Calculated properties

Task: estimate the LDA result for tetragonal CuNiMg4 (P4/mcc) (remark: doubtful: it includes the strain energy of another functional's geometry).
Answer: formation energy -0.13 eV per atom

Q: What does r2SCAN give for GdAgGe (P-62m)?
A: The formation energy is -0.67 eV per atom.

Q: What does WC give for orthorhombic Sc2YN3 (Cmcm) (remark: doubtful: it includes the strain energy of another functional's geometry)?
A: The formation energy is -1.87 eV per atom.

Task: estimate the HSE06 result for orthorhombic PdPt4Zr (Cmcm) (remark: doubtful: it includes the strain energy of another functional's geometry).
Answer: formation energy -0.85 eV per atom

Q: What does PBEsol give for SrCa2Zn2 (I4/mmm)?
A: The formation energy is -0.08 eV per atom.

Task: estimate the PBEsol result for Bi2S3 (R-3c).
Answer: formation energy -0.36 eV per atom
Measurements on Bi2S3 (orthorhombic, Pnma) find a formation enthalpy of -143.1 kJ/mol (298 K).

Q: What does r2SCAN give for WPt3Ni (C2/c)?
A: The formation energy is -0.24 eV per atom.

Task: estimate the HSE06 result for cubic InAgLaSr (F-43m) (remark: doubtful: it includes the strain energy of another functional's geometry).
Answer: formation energy -0.40 eV per atom

Q: What does AM05 give for tetragonal Cu3Pt2 (P4/mmm) (remark: doubtful: it includes the strain energy of another functional's geometry)?
A: The formation energy is -0.10 eV per atom.

Q: What does r2SCAN give for trigonal CdGeTeO6 (P312)?
A: The formation energy is -1.44 eV per atom.

Task: estimate the SCAN result for Ge5Si (P31m).
Answer: formation energy 0.03 eV per atom

Task: estimate the mBEEF result for a sheet of trigonal SnInSe3 (P-31m) (1L) (remark: doubtful: it includes the strain energy of another functional's geometry).
Answer: formation energy -0.36 eV per atom

Task: estimate the vdW-DF3-opt2 result for trigonal PtSnTiSe6 (P312) (remark: doubtful: it includes the strain energy of another functional's geometry).
Answer: formation energy -0.54 eV per atom

Task: estimate the BEEF-vdW result for LaFeSi2 (Cmcm) (remark: doubtful: it includes the strain energy of another functional's geometry).
Answer: formation energy -0.62 eV per atom

Q: What does SevenNet-0 (machine-learned potential) give for tetragonal AlAu2Pd2 (I4/mmm)?
A: The formation energy is -0.51 eV per atom.

Q: What does SG4 give for orthorhombic ReMo3S6Te2 (Pmm2) (remark: doubtful: it includes the strain energy of another functional's geometry)?
A: The formation energy is -0.65 eV per atom.

Task: estimate the PBEsol result for monoclinic GaI2 (C2).
Answer: formation energy -0.61 eV per atom

Task: estimate the PBEsol result for orthorhombic Hf4SiC2 (Cmcm).
Answer: formation energy -0.87 eV per atom

Task: estimate the mBEEF result for hexagonal ZrSeTe (P63mc) (remark: doubtful: it includes the strain energy of another functional's geometry).
Answer: formation energy -1.21 eV per atom

Task: estimate the TPSS result for monoclinic SrCO3 (P21/m) (remark: doubtful: it includes the strain energy of another functional's geometry).
Answer: formation energy -2.29 eV per atom
In experiments on SrCO3 (strontianite, Pnma), the formation enthalpy is -291.4 kcal/mol.

Task: estimate the r2SCAN+D3(BJ) result for rhombohedral CaPS3 (R-3).
Answer: formation energy -1.27 eV per atom

Task: estimate the r2SCAN result for monoclinic AlGa2Sr2 (C2/m).
Answer: formation energy -0.46 eV per atom

Q: What does LDA give for tetragonal Ir2Nb (I41/amd) (remark: doubtful: it includes the strain energy of another functional's geometry)?
A: The formation energy is -0.58 eV per atom.

Task: estimate the PBEsol result for cubic Mo4AlTa3Nb8 (Pm-3m).
Answer: formation energy -0.07 eV per atom